Calculated properties

Task: estimate the SevenNet-0 (machine-learned potential) result for Lu2BiO2 (space group I4/mmm).
Answer: enthalpy of formation -2.73 eV/atom

In the lab, ZnAs2 (P21/c) shows a formation enthalpy of -10 kcal/mol, or -0.145 eV/atom (298 K).
Task: estimate the GGA-PBEsol result for ZnAs2 (space group Pna21).
Answer: enthalpy of formation -0.10 eV/atom

Task: estimate the PET-MAD-S 1.6+D3(BJ) (machine-learned potential) result for SnTeSe<sub>4</sub> (space group C2/m).
Answer: enthalpy of formation -0.24 eV/atom

Task: estimate the PET-OMAD-S (machine-learned potential) result for Sn<sub>4</sub>SSe<sub>3</sub> (space group P4/mmm).
Answer: enthalpy of formation -0.44 eV/atom

Q: What does r²SCAN give for Fe<sub>3</sub>ZnGe<sub>2</sub> (space group P6/mmm) (remark: doubtful)?
A: The enthalpy of formation is 0.04 eV/atom.

Q: What does BEEF-vdW give for FeNiSb (space group P-62m) (remark: not the ground state)?
A: The enthalpy of formation is 0.12 eV/atom.

Q: What does SevenNet-l3i5 (machine-learned potential) give for TiCo<sub>6</sub>Ge<sub>5</sub> (space group Cmmm) (remark: doubtful: it relaxed to a cell whose proportions differ from the given one's by over 8%)?
A: The enthalpy of formation is -0.26 eV/atom.

Q: What does mBEEF give for Pb<sub>3</sub>S<sub>2</sub>Te (space group P-3m1) (ordered, space group P3m1, 33% unlike pairs) (remark: doubtful: it includes the strain energy of another functional's geometry)?
A: The enthalpy of formation is -0.49 eV/atom.

Q: What does LDA give for AgMnI<sub>4</sub> (space group C2) (remark: not the ground state; doubtful: it includes the strain energy of another functional's geometry)?
A: The enthalpy of formation is -0.53 eV/atom.

Q: What does GGA-PBEsol give for Fe5BGe2 (space group I4/mcm)?
A: The enthalpy of formation is -0.19 eV/atom.

Task: estimate the mBEEF result for Cd<sub>2</sub>Al<sub>3</sub>GaS<sub>8</sub> (space group C2) (remark: doubtful: it includes the strain energy of another functional's geometry).
Answer: enthalpy of formation -1.06 eV/atom

Q: What does HSE give for HfZrNi<sub>4</sub> (space group P-3m1)?
A: The enthalpy of formation is -0.32 eV/atom.

Q: What does GGA-PBEsol give for IrAuS<sub>4</sub> (space group P2/m)?
A: The enthalpy of formation is -0.33 eV/atom.

Task: estimate the r²SCAN result for Fr<sub>2</sub>Pd<sub>2</sub>Br<sub>3</sub>Cl<sub>3</sub> (space group R-3m).
Answer: enthalpy of formation -1.23 eV/atom

Q: What does GGA-PBEsol give for CdZn<sub>4</sub>SeTe<sub>4</sub> (space group Cm) (remark: doubtful: it relaxed to a cell whose proportions differ from the given one's by over 8%)?
A: The enthalpy of formation is -0.41 eV/atom.

Q: What does HSE give for CuAg<sub>2</sub>O (space group C2/m) (remark: doubtful: it includes the strain energy of another functional's geometry)?
A: The enthalpy of formation is -0.04 eV/atom.

Task: estimate the PET-MAD-S 1.6 (machine-learned potential) result for MgZrZn (space group P4/nmm) (remark: doubtful: it relaxed to a cell whose proportions differ from the given one's by over 8%).
Answer: enthalpy of formation -0.15 eV/atom

Q: What does r²SCAN+D4 give for Ba<sub>4</sub>Cu<sub>2</sub>Au (space group P1) (ordered, space group P1) (remark: doubtful: it includes the strain energy of another functional's geometry)?
A: The enthalpy of formation is -0.13 eV/atom.

Task: estimate the r²SCAN+D3(BJ) result for InBiSb<sub>2</sub>S<sub>3</sub>Te<sub>3</sub> (space group Pm).
Answer: enthalpy of formation -0.31 eV/atom

Q: What does OFR2 give for Pt<sub>4</sub>AuCu<sub>5</sub> (space group P4/mmm) (remark: doubtful: it includes the strain energy of another functional's geometry)?
A: The enthalpy of formation is -0.13 eV/atom.

Task: estimate the r²SCAN result for K<sub>2</sub>PbCl<sub>4</sub> (space group C2/m).
Answer: enthalpy of formation -1.85 eV/atom

Task: estimate the SCAN result for Ba<sub>2</sub>PtCu (space group R3m) (remark: doubtful: it includes the strain energy of another functional's geometry).
Answer: enthalpy of formation -0.54 eV/atom

Q: What does r²SCAN give for ScHf<sub>3</sub>C<sub>2</sub>Te<sub>2</sub> (space group P3m1)?
A: The enthalpy of formation is -1.01 eV/atom.

Q: What does PET-OMat-S (machine-learned potential) give for TaAlW<sub>2</sub>Mo<sub>2</sub> (space group I4/mmm)?
A: The enthalpy of formation is 0.00 eV/atom.

Task: estimate the HSE result for Ge3AsO4F3 (space group P1) (remark: doubtful: it includes the strain energy of another functional's geometry).
Answer: enthalpy of formation -1.59 eV/atom

Q: What does HSE give for Nb<sub>2</sub>CoAl<sub>3</sub> (space group R-3m) (remark: doubtful: it includes the strain energy of another functional's geometry)?
A: The enthalpy of formation is -0.39 eV/atom.

Q: What does GGA-PBEsol give for Mo2WCo5Ni4 (space group Pmm2)?
A: The enthalpy of formation is -0.03 eV/atom.

Task: estimate the GGA-PBEsol result for Nb2CoIrNi8 (space group P-4m2).
Answer: enthalpy of formation -0.22 eV/atom

Q: What does GGA-PBEsol give for Nb<sub>6</sub>CrOsRu<sub>4</sub> (space group Immm)?
A: The enthalpy of formation is -0.17 eV/atom.

Q: What does optPBE-vdW give for NiPt<sub>2</sub>Cu<sub>4</sub> (space group R3m) (remark: doubtful: it includes the strain energy of another functional's geometry)?
A: The enthalpy of formation is 0.03 eV/atom.

Q: What does MACE-MPA-0+D3(BJ) (machine-learned potential) give for LaHI<sub>2</sub> (space group R3m)?
A: The enthalpy of formation is -1.61 eV/atom.

Q: What does rev-vdW-DF2 give for NbZrPt<sub>2</sub>S<sub>8</sub> (space group C2/m) (remark: doubtful: it includes the strain energy of another functional's geometry)?
A: The enthalpy of formation is -0.98 eV/atom.